Q: What does RPBE ΔSCF on r²SCAN+rVV10 geometries give for a surface Ir atom (bonded to H and 9 Ir; 1.2 Å below the adsorbate-free surface's top heavy atom; one of 2 alike) beside intact adsorbed HfCp(NMe2)3 on Ir(111)-(2×2) with 0.25 ML of O in fcc sites (0.98 nm⁻² coverage) (remark: its lab check passed, but had no case like this)?
A: The Ir 4f7/2 core-electron binding energy (CEBE) from E_F on a scale anchored to one measured line is 60.37 eV and the Ir 4f7/2 BE shift from the substrate signal is -0.44 eV.